Computed values

crystal  symmetry  system  method  remark  result
SnMgSTe  R3m  neutral tellurium-site vacancy, supercell size: 28 atoms, reference: pure elements  SevenNet-l3i5 (machine-learned potential)  doubtful: it includes the strain energy of another functional's geometry  formation energy 1.21 eV
SnSi  Pmma  -  GGA-PBEsol  -  lattice constant a 4.243 Å; lattice constant b 4.162 Å; lattice constant c 12.03 Å; density 4.589 g/cm³; mean distance to the nearest neighbour 2.545 Å; shortest distance between two atoms other than H 2.426 Å